Q: What does DFT-r2SCAN give for Cu<sub>8</sub>Ag (Immm)?
A: The unscreened intraband plasma energy is 8.61 eV, the lowest principal unscreened plasma frequency is 8.29 eV, the plasmonic figure of merit −ε′/ε″ at 633 nm is 1.4, the α<sub>s</sub> (opaque sample) is 19 %, the fraction of daylight transmitted by a 10-nm-thick film is 41 % and the width of the hyperbolic frequency range is 0.00 eV.